Calculated properties

DFT-r2SCAN run on LiBaCa3B3N6 (R-3m) finished: effective mass of electrons = 0.41 m_e
N12 run on BeTiIrAl (F-43m) finished: effective mass of electrons = 1.32 m_e